{"formula": "C-type yttrium sesquioxide", "case": "Bi(Y), charge +1, spin 1/2, on the Y site with 6 O at a mean 2.28 Å, about S6 symmetry, nucleus: Y with 6 O at 2.22 to 2.37 Å, 3.55 Å from the atom with the most spin, mean of 6 alike", "xc": "DD-PBE0 on HSE06 geometries", "remark": "this charge is never the stable one; the isotropic part lacks core polarization", "isotropic HFCC of ⁸⁹Y [MHz]": 0.63, "axial component b of the ⁸⁹Y hyperfine tensor (where A∥ = a + 2b) [MHz]": -0.10}
{"formula": "HfZrO4", "sg": "Pc", "case": "S on O's site, polar orthorhombic phase, Hf and Zr in alternate (001) planes, charge -1, spin 1/2, on the O site with 1 Hf and 2 Zr at a mean 2.11 Å, about C1 symmetry, nucleus: Zr with 7 O at 2.01 to 2.34 Å, 3.83 Å from the atom with the most spin", "xc": "DD-PBE0 on HSE06 geometries", "remark": "not checked against measurements", "⁹¹Zr nuclear quadrupole coupling constant (NQCC) [MHz]": 31.6}
{"formula": "indium zinc oxide (amorphous, 1 In per 3 Zn)", "case": "Zn atom (neighbours O at 1.95, 1.99, 2.03 and 2.05 Å; nearest metal Zn at 2.94 Å; 2.12 Å from the defect) at an O vacancy (charge +2; the missing O was bonded to 1 In and 4 Zn; nearest metals Zn at 2.0 Å, Zn at 2.1 Å, Zn at 2.3 Å, In at 2.4 Å and Zn at 3.0 Å)", "xc": "LAK on r2SCAN geometries", "remark": "such values missed their lab check; a learned potential made the glass; includes a lasting rearrangement of the glass", "⁶⁷Zn quadrupolar coupling constant C_Q [MHz]": 23.7, "EFG asymmetry parameter η": 0.51}
{"formula": "TaCl5 on clean Pt(111)", "case": "molecular adsorption, coverage 0.94 nm⁻²", "xc": "rev-vdW-DF2", "shortest Ta-Pt bond length between adsorbate and surface [Å]": 2.55}
{"formula": "Al diffusion along the Σ7 (321)[-111] symmetric tilt grain boundary in bcc Mo", "xc": "r²SCAN", "remark": "this method missed its lab check", "E_m of the substitutional Al–Mo vacancy pair along [-111] [eV]": 1.47, "E_m of the substitutional Al–Mo vacancy pair along [1-45] [eV]": 2.13, "E_m(Al_i) along [-111], interstitial or interstitialcy [eV]": 0.39, "E_m(Al_i) along [1-45], interstitial or interstitialcy [eV]": 3.14}
{"formula": "bare Ru(0001)", "case": "band of the C-H stretch of CH bonded to two C and Co (5 modes per cell) at the reacting site after the step CoCp(CO)2 → Co(C5H5)(CO)* + CO*, 1.0 nm² cell", "xc": "r2SCAN+rVV10", "remark": "such values missed their lab check in r2SCAN+rVV10; the product may have lower forms", "ν̃_harm of the band's lowest-wavenumber component [cm^-1]": 3192, "harmonic wavenumber of the highest mode in the band [cm^-1]": 3235}
{"formula": "indium gallium oxide (amorphous, 1 In per 1 Ga)", "case": "Ga atom (with a share of the trapped electrons; neighbours O at 1.88, 1.93, 2.01 and 2.31 Å; nearest metal Ga at 2.45 Å; 2.81 Å from the defect) at an O vacancy holding one H (charge -1; as H on metal; the missing O was bonded to 2 In and 2 Ga; nearest metals Ga at 2.3 Å, In at 2.3 Å, Ga at 2.5 Å, In at 2.7 Å and Ga at 2.8 Å)", "xc": "r²SCAN", "remark": "not checked against measurements; a learned potential made the glass; it may ionize in a larger cell; metals trap two of the electrons, and in HSE06 such forms are almost never as stable as charge +1; without the cell's charged background, about 0.2 eV higher per unit of positive charge; with the core hole its sign may differ", "initial-state Ga 1s binding energy relative to the average for gallium in the defect-free film [eV]": -0.67, "initial-state Ga 1s core-level binding energy shift relative to the same atom in the defect-free structure [eV]": -0.37}
{"formula": "gallium(III) antimonide", "case": "gallium monovacancy (V_Ga), 1E20 defects/cc, defect charge -3, free-carrier scattering off", "xc": "PBEsol (partly with r2SCAN force constants) + T-matrix and Boltzmann transport", "remark": "the same calculation in r2SCAN missed its lab check on dopants that give free carriers; the defect's scattering is probably a little low; from a small supercell, whose images affect the defect strongly; the host's gap nearly or wholly closes in this functional; a lower structure may have been missed; this charge state may not be the stable one", "κ_L (300 K, boundary MFP 20 nm) [W m⁻¹ K⁻¹]": 2.63, "κ_L (300 K, boundary MFP 100 nm) [W m⁻¹ K⁻¹]": 4.35, "κ_L (300 K, boundary MFP 1000 nm) [W m⁻¹ K⁻¹]": 6.96}
{"formula": "pristine monoclinic ZrO2(-111)", "case": "C atom (in CH3S; bonded to 3 H and S) of reacted MeSH (split into CH3S (on Zr) and H (on O)), at a coverage of 0.75/nm²", "xc": "PBEsol ΔSCF on r2SCAN+rVV10 geometries", "remark": "not checked against measurements; other products may be lower", "core-level C 1s binding-energy shift (relative to C bonded to 3 H and S in gaseous MeSH) [eV]": -1.56}
{"formula": "gaseous InCl2(Me-amd)", "case": "name: dichloro(N,N'-dimethylacetamidinato)indium", "xc": "G0W0@ωB97X-D3(BJ)//ωB97X-D3(BJ)", "ionization energy of occupied level 1, counted from the highest, degenerate levels grouped [eV]": 8.8}
{"formula": "CaF2(111) surface", "case": "reaction Ca(C2H5)2* → Ca vacancy + Ca(C2H5)2(g) at a top Ca atom (originally bonded to 7 F), surface area of 1.52 nm² per cell", "xc": "HSE06-D3(BJ)//r2SCAN+rVV10", "remark": "not checked against measurements", "etch product desorption energy [eV]": 5.71}
{"formula": "a-SiO2 with F at an areal density of 4.1 × 10¹⁴ cm⁻²", "case": "etch step (*O)2SiF2 + CHF3(g) → (*O)SiF3 + *OCHF2 (CHF3 breaking the Si-O back bond; once the site has reacted with 1 HF), site: Si, initial bonds: F 1.56 Å, F 1.57 Å, O 1.60 Å, O 1.60 Å, bond broken: 1.60 Å, cell area: 1.45 nm²", "xc": "HSE06-D3(BJ)//r2SCAN+rVV10", "remark": "r2SCAN+rVV10 missed its lab check on barriers; one patch of a glass that a learned potential made; one site of one small amorphous model; the surface is metastable, as it has a lower form", "activation barrier relative to the adsorbed reactants [eV]": 2.76, "energy of the transition state with respect to the infinitely separated reactants [eV]": 2.48, "backward barrier [eV]": 2.75, "overall activation energy (maximum energy increase from any state to any subsequent state) [eV]": 2.76}
{"formula": "aminated monoclinic HfO2(001), with 3.8 bridging NH2 and 3.8 bridging OH per nm², after adding 3.8 HF per nm²", "case": "one impact of a neutral 50 eV Ar atom, θ_i = 0°, b = 0.12 Å from F at +0.3 Å and 1.94 Å from Hf at −0.8 Å relative to the top, T_slab = 0 K", "xc": "r2SCAN molecular dynamics", "remark": "not checked against measurements; the total energy wasn't well conserved; one trajectory, not a mean", "KE of reflected Ar [eV]": 4.30, "percentage of initial kinetic energy retained by the reflected argon [%]": 8.6}
{"formula": "cubic ordered Ga0.875Al0.125As", "sg": "F-43m, no. 216", "case": "Nb(Al), ordered phase of the alloy", "xc": "HSE", "ZPL (e⁻ capture at q = +1) [eV]": 1.17, "d_FC (electron capture, initial charge state +1) [eV]": 0.11, "average phonon energy for electron capture in charge state +1 [meV]": 28, "lower bound to the Huang-Rhys S factor for electron capture at a centre in charge state +1": 3.9, "classical activation energy for non-radiative electron capture by a centre of charge +1 [eV]": 2.61, "peak photon energy emitted if electron capture by the +1 charge state is radiative [eV]": 1.06}
{"formula": "the reaction Ti(CH3CH(CH3)O)4* → Ti(CH3CH(CH3)O)3(CH3C(CH3)O)* + H* on Si-terminated C54-TiSi2(111) precovered with 7.7 Cl per nm²", "case": "1.82 nm² cell", "xc": "optB88-vdW//rev-vdW-DF2", "remark": "the same calculation in rev-vdW-DF2 missed its lab check on clean surfaces' barriers; the surface itself rearranges; the layer rearranges into a higher form than its reference, and a lower one may exist; may include a further rebuilding of the surface; any barrier to entering the layer is left out", "TS energy vs. gas-phase reactant [eV]": 0.30}
{"formula": "CH2C(CH2)N on a NiSi(010) surface terminated by both Ni and Si atoms (indexed with b < a < c)", "xc": "rev-vdW-DF2", "remark": "this method missed its lab check", "E_f [CH4(g)/NH3(g)/H2(g) reference] [eV]": 2.20}